r2SCAN+rVV10 predicts that FeCrO2(OH)2 [Pm, #6] has a formation enthalpy of -1.7 eV atom⁻¹.
r2SCAN+rVV10 gives Na6VI8 [Fm-3m] a formation enthalpy of -1.3 eV atom⁻¹.
r2SCANh predicts that wurtzite-derived Mg2SbN3 has a formation enthalpy of -0.5 eV atom⁻¹.
r2SCAN meta-GGA gives Mg(BF4)I [P3, #143] a formation enthalpy of -2.8 eV atom⁻¹.
DFT (PBE) gives Na2PtSb2 [Cmcm, #63] (NM calculation) a formation enthalpy of -0.4 eV atom⁻¹.
DFT (PBE) predicts that Zr2Nb3Ga3Sn [P63/mcm] has a formation enthalpy of -0.2 eV atom⁻¹.
r2SCAN meta-GGA gives FeCo3B4 [Pmm2, #25] a formation enthalpy of -0.3 eV atom⁻¹.
r2SCAN+U gives Mg2Mn3Fe7O16 [Cm, #8] a formation enthalpy of -2.0 eV atom⁻¹.